Simulation summary

With PBEsol, we obtain for Hg2InAlI4 [P1] (+2.25% biaxial strain in the (001) plane, other dimensions held) an E(ε) − E(0) of 2.846 meV/atom and a mean in-plane normal stress in the tension-positive convention of 0.506 GPa.
With PET-OMat-S (machine-learned potential), we obtain for SiC [Imm2] (+1.6% biaxial strain in the (100) plane) an E(ε) − E(0) of 8.515 meV/atom and a mean in-plane normal stress in the tension-positive convention of 7.663 GPa.
With PET-OMAD-S (machine-learned potential), we obtain for BeZnTe2 [P-4m2] (+0.75% uniaxial strain along [001]) an E(ε) − E(0) of 0.253 meV/atom and a uniaxial stress σ (positive in tension) of 0.433 GPa.
With r²SCAN, we obtain for LaInO3 (lanthanum indate) [P63/mmc] (+2.4% biaxial strain in the (0001) plane) an E(ε) − E(0) of 9.632 meV/atom and a mean in-plane normal stress in the tension-positive convention of 4.047 GPa.
Calculations on MgHg3S2Te2 [R3m] (+2% biaxial strain in the (0001) plane) with MACE-MPA-0 (machine-learned potential) yield an E(ε) − E(0) of 6.218 meV/atom and a mean in-plane normal stress in the tension-positive convention of 1.548 GPa.
Calculations on MnP-type tungsten phosphide [Pnma] (-1% uniaxial strain along [100]) with MACE-MPA-0 (machine-learned potential) yield an E(ε) − E(0) of 1.254 meV/atom and a uniaxial stress σ (positive in tension) of -2.705 GPa.
Calculations on InGa5Sb6 [P3m1] (-3% biaxial strain in the (10-10) plane, other dimensions held) with r2SCAN+D3(BJ) yield an E(ε) − E(0) of 23.66 meV/atom and a mean in-plane normal stress in the tension-positive convention of -4.574 GPa.
With PET-MAD-S 1.6 (machine-learned potential), we obtain for perovskite KMgF3 [Pm-3m] (+3.38% shear strain between [001] and [110]) an E(ε) − E(0) of 2.283 meV/atom and a stress in shear of 1.719 GPa.
Calculations on kesterite CZTSe (+1% biaxial strain in the (001) plane) with PBEsol yield an E(ε) − E(0) of 0.995 meV/atom and a mean in-plane normal stress in the tension-positive convention of 0.705 GPa.
Calculations on MoPd4 [I4/m] (+1% biaxial strain in the (001) plane) with SevenNet-l3i5 (machine-learned potential) yield an E(ε) − E(0) of 0.904 meV/atom and a mean in-plane normal stress in the tension-positive convention of 0.938 GPa.
With GFN1-xTB (tight binding), we obtain for In4NAs3 [R3m] (-0.8% biaxial strain in the (0001) plane) an E(ε) − E(0) of 0.920 meV/atom and a mean in-plane normal stress in the tension-positive convention of -0.634 GPa.
With MACE-MPA-0 (machine-learned potential), we obtain for ScCo3B2 [P6/mmm] (+2% uniaxial strain along [11-20]) an E(ε) − E(0) of 3.572 meV/atom and a uniaxial stress σ (positive in tension) of 5.544 GPa.
Calculations on Cs2Y2S3Te [P3m1] (-1.5% biaxial strain in the (0001) plane) with PBEsol yield an E(ε) − E(0) of 3.548 meV/atom and a mean in-plane normal stress in the tension-positive convention of -1.287 GPa.
With PBEsol, we obtain for FrKI2 [R-3m] (+1.5% biaxial strain in the (0001) plane) an E(ε) − E(0) of 0.813 meV/atom and a mean in-plane normal stress in the tension-positive convention of 0.169 GPa.
Calculations on zinc blende cadmium sulfide [F-43m] (+1% uniaxial strain along [001]) with r²SCAN yield an E(ε) − E(0) of 0.201 meV/atom and a uniaxial stress σ (positive in tension) of 0.274 GPa.
Calculations on MgCd2ZnSO3 [Pm] (-0.8% uniaxial strain along [010]) with SevenNet-0 (machine-learned potential) yield an E(ε) − E(0) of 0.229 meV/atom and a uniaxial stress σ (positive in tension) of -0.567 GPa.